First-principles data

* silicon (100) (clean p(2×2) buckled-dimer starting surface, added fluorine coverage 13.5 nm⁻²), one impact of a neutral 25 eV Cl atom, incident along the normal, aimed at a point 0.1 Å from the highest Si atom, on a line that passes 1.30 Å from F 0.8 Å above the top and 1.50 Å from F 0.6 Å above the top, slab at 0 K: r2SCAN+rVV10 on r2SCAN geometries (remark: not checked against measurements; one trajectory, not a mean) lasting ΔE: relaxed slab with Cl and whatever it lost, at rest, minus pristine slab and free Cl 0.02 eV